r2SCAN+rVV10 gives a freestanding (111)-oriented monoclinic Hf0.5Zr0.5O2 (P21/c) thin film with a thickness of 5 cation layers (layered Hf/Zr ordering, 2 adsorbed H2O per face, 49 Å² surface cell) (remark: not checked against measurements) a tensile surface stress along the 7.29 Å in-plane lattice vector (compression negative) of 4.06 N/m, a surface stress component perpendicular to the 7.29 Å axis (positive in tension) of 0.56 N/m and an unsigned shear surface stress along the cell's 7.29 Å side of 0.80 N/m.